First-principles data

According to rev-vdW-DF2, the neutral As_i defect in YPtAs (space group P63/mmc) (supercell size: 36 atoms) has a density of states within about 0.4 eV of the Fermi energy of 0.303 states/eV per atom. According to HSE06, the neutral V_In defect (site 4 of 4) in In4GaAl2N7 (space group Cm) (supercell size: 28 atoms) has a calculated widest gap in the density of states around E_F of 1.079 eV, a calculated occupied-unoccupied gap of 1.079 eV, a M_tot per cell of 3 μB and a highest spin magnetic moment among all atomic sites of 0.715 μB.